{"compound": "OH-terminated amorphous SiO₂ (4.1 OH nm⁻²)", "system": "band of the Si-O stretch of OH bonded to Si (mixed with the bend of OH bonded to Si; motion of the slab's own bonds; one mode per cell) at the reacting site after the step O-H* + SiH2I2 → O-SiH2I* + HI, 1.5 nm² cell", "method": "rev-vdW-DF2", "remark": "not checked against measurements; one small patch, and a learned potential made the glass; the product may have lower forms", "infrared intensity I_⊥ (per cell, field perpendicular to the surface plane) [km/mol]": 49}